First-principles data

According to DFT (PBEsol), ordered In0.75Ga0.25P in I-43m, no. 217 has an average volume per atom of 19.3 A^3/atom.

According to DFT (PBEsol), CuZn4Ca in Cmmm, no. 65 (+1.5% equibiaxial strain in (001), other strain components zero) (remark: doubtful) has a total energy per atom referenced to zero strain of 3.667 meV per atom.

At the DFT (PBEsol) level, PdCs2F6 in Fm-3m, no. 225 shows a lowest zone-center optical phonon frequency (negative if imaginary) of 60.14 cm-1.

At the rev-vdW-DF2 level, ZnGe2ZrO5 in P3m1, no. 156 (remark: doubtful: the gap is so narrow that the bands may be inverted) shows a hole effective mass mh* harmonically averaged over directions of 0.738 m_e.